Simulation summary

[r²SCAN] Co2Al9 (P21/c): net moment = 0.00 μB per atom
[r²SCAN] (H3O)SbTe3O12 (R3m): net moment = 0.00 μB per atom
[r²SCAN] Sr₃Ti₁₄N₂₁ (P3, trigonal): net moment = 0.00 μB per atom
[r²SCAN] MgCuAs (F4̄3m, cubic): net moment = 0.00 μB per atom
[r2SCAN+rVV10] Sb₂O₅ (C2/c, monoclinic): net moment = 0.00 μB per atom
[r²SCAN] TlAlO₂ (R32, rhombohedral): net moment = 0.00 μB per atom
[r²SCAN] HfAuGa (P6̄m2, hexagonal): net moment = 0.00 μB per atom
[r2SCAN+U] Ba4AgMo5O20 (P-1): net moment = 0.00 μB per atom
[PBE0] pyrochlore Y2Ge2O7 (Fd-3m): net moment = 0.00 μB per atom
[r²SCAN] KHf2ZrC2O2 (R-3m): net moment = 0.00 μB per atom
[r²SCAN] BaHfZr₅Pb (Cmcm, orthorhombic): net moment = 0.00 μB per atom
[PBEsol] Pb₃Ti₄O₁₂ (R3̄, rhombohedral): net moment = 0.00 μB per atom